Within DFT-r2SCAN, tetragonal VFeAu [I4mm] is found to have a bulk modulus of 147 GPa.
Within r²SCAN+rVV10, orthorhombic RbBaTaS<sub>4</sub> [Pnma] is found to have a bulk modulus of 30 GPa.